Simulation summary

1. Ag3Rb4Cl10 [I4/mmm]: r2SCAN+rVV10 spectral position of the reflectivity minimum 420 nm, R at the reflectance dip 1 %
2. Ga4ZnBa2Ge3 [P-4m2]: r²SCAN NN Ga–Ge separation 2.61 Å, NN Zn–Ga separation 2.66 Å, NN Ba–Zn separation 3.44 Å
3. Cr3Mn2Ga2 [R-3m]: r²SCAN mean atomic volume 14.2 Å³/atom
4. Ga2MnBr4Cl4 [C2/m]: r2SCAN+U+rVV10 occupied Br 4p band center relative to the valence band maximum -1.30 eV, number of 3p electrons per chlorine atom in filled states 5.4, occupied Cl 3p band center relative to the valence band maximum -2.40 eV